First-principles data

| compound | functional | remark | defect segregation energy with respect to bulk Al3Sc (negative = bound) [eV] |
|---|---|---|---|
| diffusion of the pair of substitutional Mn and a vacancy on Al sites along the Σ5 (310)[001] symmetric tilt grain boundary in L12 Al3Sc | PBEsol | not checked against measurements | -2.42 |